DFT results

reaction ZrCpCl3* + SiH3* → ZrCpCl2* + SiH3Cl* on Si-terminated ZrSi2(021) (axes c < a < b) | harmonic transition-state theory on r2SCAN+rVV10//rev-vdW-DF2 (remark: the same calculation in rev-vdW-DF2 missed its lab check on barriers) | log10 of the forward rate constant in s⁻¹ at 200 °C, per site at unit coverages: 0.1 | log10 of the forward rate constant in s⁻¹ at 300 °C, per site at unit coverages: 2.2 | log10 of the forward rate constant in s⁻¹ at 400 °C, per site at unit coverages: 3.7 | log10(k<sub>rev</sub>/s⁻¹) at 300 °C, per site at unit coverages: 7.1
reaction Al(N(CH3)2)Cl2* → Al(N(CH3)2)Cl* + Cl* on Al/Cu-terminated θ-CuAl2(101) | harmonic transition-state theory on r2SCAN+rVV10//rev-vdW-DF2 (remark: the same calculation in rev-vdW-DF2 missed its lab check on barriers) | log10 of the forward rate constant in s⁻¹ at 200 °C: 8.5 | log10 of the forward rate constant in s⁻¹ at 300 °C: 9.2 | log10 of the forward rate constant in s⁻¹ at 400 °C: 9.7 | log10(k<sub>rev</sub>/s⁻¹) at 300 °C, per site at unit coverages: 10.0 | log10 of the reactive sticking coefficient at 300 °C: 0.0